bare anatase TiO2(101), reaction MeOH → OMe* + H* (dissociative adsorption), 1.16 nm² cell | r²SCAN+rVV10 | product bond length r(H–O) for the newly formed bond 0.97 Å | product bond length r(O–Ti) for the newly formed bond 1.80 Å